Computed values

formula, symmetry, method, result
ZnFe7Si4O16, P21/c, r2SCAN+U, modulus of rigidity 48 GPa; Young's modulus E 129 GPa
Ca4PbO5, I4/m, HSE06, formation enthalpy -2.5 eV per atom